[r2SCAN] Na3MoO4Cl in #129: cohesion energy = 4.60 eV/atom